Computed values

Task: estimate the rev-vdW-DF2 on r2SCAN+rVV10 geometries result for one Ar atom in amorphous SiBCN with 8% H (modelled as Si28B24N54C8H10) (at one cell's lowest site, centred 2.98 Å from the nearest atom of the undisturbed glass, closest contact Ar to H 2.99 Å) (remark: not checked against measurements; the glass is a bond-switching model).
Answer: solution energy (relative to the free gas, negative if bound) -0.27 eV

Task: estimate the r2SCAN+rVV10 result for (ethylcyclopentadienyl)(pyrrolyl)ruthenium adsorbed on amorphous Si3N4 with 4.3 NH2 and 4.3 NH per nm² (1.16 nm² cell) (remark: one patch of a glass that a learned potential made; the slab has a lower form).
Answer: shortest adsorbate–surface N–H distance (N of the adsorbate, H of the surface) 2.08 Å and adsorbate net charge from Bader analysis 0.01 e

Task: estimate the r2SCAN+rVV10 result for the reaction [C6H5N]H* + Ta(NtBu)(NMe2)3 → [C6H5N]Ta(NtBu)(NMe2)2* + HNMe2 (Ta(NtBu)(NMe2)3 = (tert-butylimido)tris(dimethylamido)tantalum) at a full inhibitor layer of aniline (bound by aniline → C6H6N* + ½ H2; 2.0 per nm²) on clean tungsten (110) surface (slab cell with a surface area of 1.48 nm²) (remark: not checked against measurements).
Answer: ΔETS (vs. separated reactants) -0.26 eV, ETS − EIS, with the adsorbed state as initial state (IS) 0.89 eV, ΔE, separated reactants → adsorbed products -1.52 eV and reaction energy to the fully separated products, referenced to the separated reactants -1.02 eV

Task: estimate the RPBE + defect scattering theory result for the point defect Nb_Ir in Ir in Fm-3m (remark: spin-orbit coupling would change it).
Answer: residual resistivity per atomic percent in the dilute limit 2.47 μΩ cm per at.%

Q: What does ωB97M-V//r2SCAN+rVV10 give for the reaction BH3(g) + H* → BH2* + H2(g) (exchange with a surface group; the two bonds swap partners) at a surface Si atom on H-covered Si(111) (1.15 nm² cell) (remark: not checked against measurements)?
A: The reactant adsorption energy (negative if bound) is -0.65 eV and the reaction energy with both reactants and products at infinite separation is 0.13 eV.

Task: estimate the r²SCAN result for O at the Σ13 (31-40)[0001] symmetric tilt grain boundary in hcp Ru (substituting for Ru 0.7 Å from the boundary plane, one solute atom per 0.83 nm²) (remark: this method missed its lab check; the solute relaxes over 1 Å off that site).
Answer: impurity segregation energy, bulk Ru interstitial site as zero (negative = exothermic segregation) -1.29 eV

Task: estimate the PBEsol + Boltzmann transport with electron-phonon scattering result for NiSi2 in Fm-3m (remark: the same calculation in r2SCAN missed its lab check).
Answer: ρph(295 K) 10.9 micro-ohm cm and phonon-limited electron mean free path at 295 K, calculated as ρλ divided by the phonon-limited resistivity 11.8 nm

Task: estimate the LAK on r2SCAN geometries result for an O atom (bonded to 2 In, 1 Ga and 1 Zn; 3.86 Å from the defect) at interstitial H (charge -1; as a hydroxyl; nearest metals In at 2.6 Å, In at 2.7 Å, Zn at 2.8 Å, Ga at 2.8 Å and Zn at 3.2 Å) in amorphous In-Ga-Zn oxide (In:Ga:Zn = 2:1:1) (remark: such values missed their lab check; a learned potential made the glass; it may ionize in a larger cell; metals trap two of the electrons, and in HSE06 such forms are almost never as stable as charge +1; the sign means little, as η is near 1).
Answer: electric quadrupole coupling constant C_Q of the O-17 nucleus -2.21 MHz

Task: estimate the r2SCAN+rVV10 result for polar orthorhombic (Pca21) HfO2 with Zr on 50% of the cation sites, with the dopants filling adjacent cation planes in turn, normal to the polar phase's b axis (stress-free, Hf16Zr16O64 cell) (remark: not checked against measurements).
Answer: BH 221 GPa and arithmetic mean of the Voigt and Reuss shear moduli 116 GPa

Q: What does RPBE on rescaled r2SCAN geometries give for one O atom captured by the Ta monovacancy in TaC in Fm-3m (O adjacent to 5 Ta, with C of the host shifted off the regular lattice sites) (remark: not checked against measurements)?
A: The interstitial O–vacancy binding energy without zero-point correction (positive = attractive) is 3.03 eV and the O–vacancy binding energy (relative to interstitial O, positive for attraction, with r2SCAN ZPE correction) is 3.08 eV.

Q: What does LC-ωPBE-D3(BJ)/SMD//B3LYP-D4 give for the aqueous cleavage of the B-O bond of [B(OH)3-OSiH3]⁻ (a cluster model of borosilicate glass) by F⁻ (3 further explicit waters, etchant at 1 mol/L, dissociative path) (remark: this method missed its lab check; continuum solvation is poor at so high a charge)?
A: The activation free energy at 25 °C (largest rise from the reactants or any earlier minimum) is 72.8 kJ/mol and the log10 of the reaction rate per bond in 1/s from the Eyring equation at 25 °C with 1 M etchant is 0.0.

Q: What does ωB97M(2)//PBE0-D3(BJ) give for the gas-phase reaction SnF4 + H2O → SnF3(OH) + HF (remark: not checked against measurements)?
A: The reaction enthalpy ΔHr at T = 298 K is 15.5 kJ/mol.

Q: What does GGA-PBEsol give for random vacancies on the Ru sublattice of RuSi in Pm-3m (24% of Ru sites, equivalent to 11.8 per 100 total lattice sites)?
A: The closest Ru···Ru contact is 2.78 Å, the closest Ru···Si contact is 2.30 Å and the closest Si···Si contact is 2.43 Å.

Task: estimate the r²SCAN result for the metal atom (of those within 4 Å) whose 1s level changes most at an O vacancy (charge +2) in amorphous InGaZnO4 (cooled at 3 K/ps) (remark: such values missed their lab check; a learned potential made the glass; some sites include a lasting rearrangement of the glass).
Answer: absolute ⁶⁷Zn C_Q (mean of 11 sites where that metal is Zn) 38.1 MHz, minimum absolute nuclear quadrupole coupling constant C_Q of zinc-67 among 11 sites where that atom is zinc 19.8 MHz, largest absolute ⁶⁷Zn NQCC (C_Q) of 11 sites with Zn in that position 54.8 MHz, standard deviation (1σ) of the magnitude of the ⁶⁷Zn quadrupolar coupling constant C_Q over 11 Zn sites 12.6 MHz, size of the quadrupole coupling C_Q of ⁶⁷Zn (mean over the 4 sites where it's bonded to 3 O) 52.0 MHz and size of the quadrupole coupling C_Q of ⁶⁷Zn (mean over the 7 sites where it's bonded to 4 O) 30.1 MHz

Q: What does B2GP-PLYP-D3(BJ)//ωB97X-D3(BJ) give for vapor-phase GaH2(PH3) splitting into neutral GaH2 and PH3 fragments (remark: not checked against measurements)?
A: The bond cleavage energy at 0 K is 0.50 eV.

Task: estimate the B2GP-PLYP-D3(BJ)//ωB97X-D3(BJ) result for dissociative electron attachment to gas-phase MoOCl2 yielding Cl⁻ and MoOCl (remark: not checked against measurements).
Answer: 0 K thermochemical threshold energy 0.93 eV

Q: What does r²SCAN give for Rh in Fm-3m (under uniaxial compression along [100], all other stress components relaxed)?
A: The (V − V0)/V0 at 0.8% strain in compression is -0.3 %, the (V − V0)/V0 at 2% strain in compression is -0.7 %, the (V − V0)/V0 at 4% strain in compression is -1.4 %, the (V − V0)/V0 at 6% strain in compression is -1.8 %, the (V − V0)/V0 at 8% strain in compression is -2.2 % and the (V − V0)/V0 at 10% strain in compression is -2.4 %.

Task: estimate the DD-RSH-CAM result for the point defect K_i in alpha-quartz SiO2 (remark: a lower state may be missing; the host's gap may be too wide; this method missed its lab check).
Answer: (+/0) thermodynamic transition level above the valence band edge 10.02 eV and (+/0) thermodynamic transition level below the conduction band edge 0.90 eV

Q: What does rev-vdW-DF2 give for Nb(N(CH3)2)4* → Nb(N(CH3)2)3* + N(CH3)2* on the Si-terminated NbSi2(10-12) surface (remark: this method puts whole depositions too far uphill)?
A: The ΔE_rxn (species adsorbed separately) is -2.06 eV.

Task: estimate the HSE06 on r2SCAN geometries result for a Zn atom (bonded to 4 O; to 3 O without the defect; 2.38 Å from the defect) at interstitial H (charge -1; as a hydroxyl; nearest metals Zn at 2.4 Å, Ga at 2.5 Å, In at 2.7 Å, In at 2.7 Å and In at 2.7 Å) in a-InGaZnO (In:Ga:Zn = 2:1:3) (remark: such values missed their lab check; a learned potential made the glass; metals trap two of the electrons, and in HSE06 such forms are almost never as stable as charge +1; includes a lasting rearrangement of the glass).
Answer: ⁶⁷Zn quadrupolar coupling constant C_Q -13.4 MHz

Task: estimate the GGA-PBEsol result for antipolar orthorhombic (Pbca) ZrO2 doped with 12.5 cat.% Y, charge-compensated by oxygen vacancies on 3.12% of the O sites (σ = 0, single SQS configuration, Zr28Y4O62) (remark: not checked against measurements).
Answer: calculated electronic band gap (counting any defect levels) 3.65 eV

Q: What does TASK give for H_i near the SiO2/4H-SiC interface on the polar c-plane faces (1.0 Å into the 4H-SiC from interface 1, the Si face, (0001), of 4H-SiC against SiO2, bonded to 1 C + 1 Si at charge +1, bonded to 3 Si at charge -1) (remark: one site in one model; its depth differs with its charge; the same calculation in HSE06 missed its lab check)?
A: The U_eff (q = 0) is -1.37 eV.

Q: What does HSE give for Y on Ge's site in α-quartz GeO2 in P3121 (remark: the host's gap may be too narrow; not checked against measurements)?
A: The (+/-) thermodynamic transition level above the valence band edge is 1.99 eV and the (+/-) thermodynamic transition level below the conduction band edge is 3.87 eV.

Task: estimate the r2SCAN with half a core hole result for an O atom (of a hydroxyl; neighbours Zn at 1.99 Å (which has 4 O), Zn at 2.04 Å (5 O), Zn at 2.14 Å (5 O); H at 0.984 Å; 0.98 Å from the defect) at interstitial H (charge +1; as a hydroxyl; nearest metals Zn at 2.3 Å, Zn at 2.4 Å, Zn at 2.4 Å, Zn at 2.6 Å and Zn at 2.7 Å) in amorphous In-Ga-Zn oxide (In:Ga:Zn = 1:1:4) (1 eV broadening, energy scale calibrated to ZnO's measured peak) (remark: such values missed their lab check; a learned potential made the glass; includes a lasting rearrangement of the glass).
Answer: oxygen K-edge photoabsorption onset (defined by σ reaching 0.25 Mb) 534.09 eV, O K-edge XAS centroid (528–548 eV) 540.17 eV, position of the 1st of 2 absorption peaks at the O K edge 539.6 eV and O K-edge absorption peak energy (2nd of 2 peaks) 545.1 eV